compound & symmetry & case & theory & result \\
\hline
Ge5SiN8 & I-4 & O substituting for N (next to 2 Ge and 1 Si), 6.25% O & HSE & calculated widest band gap in the vicinity of the Fermi level 1.435 eV; calculated occupied-unoccupied gap 1.011 eV; total magnetization of the cell 0.981 μB; largest local spin magnetic moment μ_spin 0.352 μB \\
Pb5S3Se2 & C2/m & neutral interstitial S, cell size N_atoms = 30 & HSE06@PBE & calculated widest band gap in the vicinity of the Fermi level 0.905 eV; calculated occupied-unoccupied gap 0.905 eV \\
RbMnSb & P4/nmm & -1.5% biaxial strain in the (001) plane, indexed on the ordered cell & GGA-PBEsol & calculated widest band gap in the vicinity of the Fermi level 0.563 eV; calculated occupied-unoccupied gap 0.563 eV \\
AlBN2 & R3m & neutral Al antisite on the B site, cell size N_atoms = 28 & HSE06@PBE & calculated widest band gap in the vicinity of the Fermi level 4.484 eV; calculated occupied-unoccupied gap 4.484 eV \\